Calculations on C_O with an additional F near the a-SiO2/a-InGaZnO4 interface, model 2 (a-InGaZnO4 side of interface 1, d = 1.9 Å) with hybrid DFT (HSE06) (remark: one site in one model; one charge is only metastable; the glass itself may hold the carrier; includes a wider rearrangement of the stack; its depth differs with its charge; this method missed its lab check) yield a transition level above valence band of amorphous InGaZnO4 (+3/+2) of 3.40 eV.